DFT results

- AgCdAsS4 [I-4]: RS-DDH calculated smallest valence-to-conduction band gap at the same k-point 2.923 eV
- C4H3P3 [Pc, No. 7]: rVV10 calculated smallest valence-to-conduction band gap at the same k-point 1.695 eV